Simulation summary

| Compound | Case | Theory | Remark | Result |
|---|---|---|---|---|
| pristine W(110) | reaction Zr(NMe2)4 → Zr(NMe2)3* + NMe2* (Zr(NMe2)4 = tetrakis(dimethylamido)zirconium) at a full inhibitor layer of butanethiol (bound by BuSH → C4H9S* + ½ H2; 6.1 per nm²), 1.48 nm² supercell, gas pressure 10 Pa | transition-state theory on r2SCAN+rVV10 | not checked against measurements; a surface atom is drawn up, over an unknown barrier; from a constrained structure, not a true saddle; with estimated vibrations | log10 of the prefactor of the reaction from the adsorbed state in s⁻¹ at 250 °C 8.4; log10[k(250 °C)/s⁻¹] for the adsorbed precursor state reacting -72.6 |
| amorphous HfO2 with 6.7 OH per nm² | (cyclopentadienyl)tris(dimethylamido)zirconium adsorbed on a full inhibitor layer of (dimethylamino)trimethylsilane (bound by SiMe3(NMe2) + H* → SiC3H9* + C2H7N; 2.5 per nm²), 1.19 nm² cell, gas at 10 Pa | transition-state theory on HSE06-D3(BJ)//r2SCAN+rVV10 | not checked against measurements; one patch of a glass that a learned potential made; with estimated vibrations | log₁₀ of the equilibrium fractional surface coverage of the undissociated molecule at 250 °C, reactions excluded -7.3 |
| bare TiN(100) slab | Mo(CO)6 adsorbed on a full inhibitor layer of CF3COOH (bound by CF3COOH → C2O2F3* + ½ H2; 5.6 per nm²), 1.78 nm² supercell, gas pressure 10 Pa | transition-state theory on rev-vdW-DF2//r2SCAN+rVV10 | not checked against measurements; with estimated vibrations | log₁₀ of the equilibrium fractional surface coverage of the undissociated molecule at 250 °C, reactions excluded -10.9 |
| pristine Cu(111) | RuO4 adsorbed on a full inhibitor layer of octylphosphonic acid (bound by OctPO3H2 → PC8H18O3* + ½ H2; 5.4 per nm²), less one molecule per cell,, 1.48 nm² supercell | optB88-vdW//r2SCAN+rVV10 | not checked against measurements; it binds more strongly between the inhibitors; the reference layer relaxed to a lower form | E_ads of the molecule (negative = bound) -0.57 eV |
| bare Ru(0001) | bis(ethylcyclopentadienyl)ruthenium adsorbed on a full inhibitor layer of 1-hexene (bound by BuCHCH2 → C6H11* + ½ H2; 4.4 per nm²), less one molecule per cell,, 1.57 nm² cell | transition-state theory on optB88-vdW//r2SCAN+rVV10 | not checked against measurements; with estimated vibrations | molecular desorption activation energy from the local Arrhenius slope at 250 °C 1.17 eV; log10 k_des (k_des in s⁻¹) for desorption of the intact molecule at 150 °C 4.3; log10 k_des (k_des in s⁻¹) for desorption of the intact molecule at 250 °C 7.0; log10 k_des (k_des in s⁻¹) for desorption of the intact molecule at 350 °C 8.8 |
| amorphous SiO2 with 4.1 OH per nm² | reaction O-H* + Ir(MeCp)(chd) → O-Ir(MeCp)(chd·H)* (Ir(MeCp)(chd) = (1,3-cyclohexadiene)(methylcyclopentadienyl)iridium), 1.45 nm² cell, gas at 10 Pa | transition-state theory on rev-vdW-DF2//r2SCAN+rVV10 | this method missed its lab check on sticking probabilities; one patch of a glass that a learned potential made; the saddle may be that of another motion; the slab has a lower form; with estimated vibrations | log10[k(250 °C)/s⁻¹] for the adsorbed precursor state reacting 4.3 |
| a-Si₃N₄ slab terminated by NH₂ (4.3 nm⁻²) and NH (4.3 nm⁻²) | H2O adsorbed on a full inhibitor layer of butyltrihydroxysilane (bound by Si(nBu)(OH)3 + NH2* → SiC4H11O3* + NH3; 3.4 per nm²), 1.16 nm² supercell | transition-state theory on rev-vdW-DF2//r2SCAN+rVV10 | r2SCAN+rVV10 missed its lab check on layers' densities and losses; one patch of a glass that a learned potential made; the slab has a lower form | molecular desorption activation energy from the local Arrhenius slope at 250 °C 0.40 eV; log10 k_des (k_des in s⁻¹) for desorption of the intact molecule at 150 °C 11.7; log10 k_des (k_des in s⁻¹) for desorption of the intact molecule at 250 °C 12.7 |
| Mo(110) with a (2×1) overlayer of 0.5 ML O in threefold hollow sites | HfCl4 adsorbed on a full inhibitor layer of (dimethylamino)trimethylsilane (bound by SiMe3(NMe2) → SiC3H9* + C2H6N*; 1.1 per nm²), 1.82 nm² supercell, gas pressure 10 Pa | transition-state theory on rev-vdW-DF2//r2SCAN+rVV10 | not checked against measurements; with estimated vibrations | log₁₀ of the equilibrium fractional surface coverage of the undissociated molecule at 250 °C, reactions excluded -3.9 |
| amorphous MoO₃ with an OH density of 4.1 nm⁻², as a model of native Mo oxide | reaction Ru(tmm)(CO)3 → Ru(tmm)(CO)2* + CO (Ru(tmm)(CO)3 = tricarbonyl(trimethylenemethane)ruthenium) at a full inhibitor layer of butylphosphonic acid (bound by BuPO3H2 + OH* → PC4H10O3* + H2O; 3.4 per nm²), less one molecule per cell,, 1.46 nm² supercell, gas pressure 10 Pa | transition-state theory on r2SCAN+rVV10 | not checked against measurements; a structure isn't fully relaxed; from a constrained structure, not a true saddle; one patch of a glass that a learned potential made; the reference layer relaxed to a lower form; with estimated vibrations | log10 of the prefactor of the reaction from the adsorbed state in s⁻¹ at 250 °C 14.0; log10[k(250 °C)/s⁻¹] for the adsorbed precursor state reacting -8.2 |
| pristine Co(0001) | reaction [C4H9O3P]H* + Hf(NMe2)4 → [C4H9O3P]Hf(NMe2)3* + HNMe2 (Hf(NMe2)4 = tetrakis(dimethylamido)hafnium) at a full inhibitor layer of butylphosphonic acid (bound by BuPO3H2 → PC4H10O3* + ½ H2; 5.4 per nm²), less one molecule per cell,, 1.47 nm² supercell, gas pressure 10 Pa | transition-state theory on optB88-vdW//r2SCAN+rVV10 | not checked against measurements; an unconfirmed saddle; with estimated vibrations | Arrhenius activation energy E_a with the adsorbed state as initial state, T = 250 °C 1.84 eV; log10[k(250 °C)/s⁻¹] for the adsorbed precursor state reacting -7.8; log10 γ (γ = reaction probability per collision) at 250 °C -19.0 |
| hydroxylated rutile SnO₂(110) carrying 4.7 terminal OH per nm² and 4.7 bridging OH per nm² | MoCl5 adsorbed, 1.29 nm² supercell, gas pressure 10 Pa | transition-state theory on rev-vdW-DF2//r2SCAN+rVV10 | not checked against measurements; includes a surface proton's move; sensitive to the slab's thickness | log₁₀ of the equilibrium fractional surface coverage of the undissociated molecule at 250 °C, reactions excluded 0.0 |